SevenNet-l3i5 (machine-learned potential) gives NiCu5 in Cmmm (under an applied pressure of 5 GPa) an arithmetic mean of the Voigt and Reuss shear moduli of 52.22 GPa, an E_Hill of 143.3 GPa, a Voigt-Reuss-Hill Poisson ratio ν_VRH of 0.373, a v_L (polycrystal) of 5.274 km/s, an aggregate shear-wave velocity V_S of 2.376 km/s and a Θ_D (elastic) of 355.9 K.
DFT-r2SCAN predicts that BaSrPb2S4 in P2/m (with the lattice vectors of BaSrPb2Se4) has an arithmetic mean of the Voigt and Reuss shear moduli of 23.67 GPa, an E_Hill of 57.10 GPa, a Voigt-Reuss-Hill Poisson ratio ν_VRH of 0.206, a v_L (polycrystal) of 3.570 km/s and an aggregate shear-wave velocity V_S of 2.171 km/s.